{"formula": "Mo", "sg": "Im-3m", "case": "P trapped at a vacancy, P next to 14 Mo", "xc": "r2SCAN meta-GGA", "shortest P-Mo distance [Å]": 2.72, "distance of P from the nearest ideal Mo site (a vacated one) [Å]": 0.00}